interstitial fluorine impurity just beneath the (10-11) face of ruthenium, 1.5 F atoms/nm², most stable site up to 2.15 Å deep; rev-vdW-DF2; lowest of the three F normal-mode frequencies in a rigid host: 267 1/cm; wavenumber ν̃ of the second highest of three localised fluorine vibrations in a static lattice: 518 1/cm; F vibrational frequency (highest of three modes, frozen lattice): 586 1/cm